Crystal & Symmetry & Method & Result \\
\hline
PtLi$_{2}$Sb & P4/nmm, No. 129 & r²SCAN & density 8.39 g/cm³; energy above competing phases 157 meV/atom; cohesive energy 3.42 eV/atom; states at Fermi level 0.34 per eV per atom \\
Mg5(OH)10·18H2O & P1 & r²SCAN & density 1.86 g/cm³; energy above competing phases 34 meV/atom; cohesive energy 3.75 eV/atom \\
Pd$_{2}$RhNb & P4/mmm, No. 123 & r²SCAN & density 11.31 g/cm³; energy above competing phases 41 meV/atom; cohesive energy 5.46 eV/atom; states at Fermi level 0.28 per eV per atom \\
Bi$_{2}$LaO$_{4}$Cl & C2/c, No. 15 & PBE & density 6.88 g/cm³; energy above competing phases 14 meV/atom; cohesive energy 4.87 eV/atom \\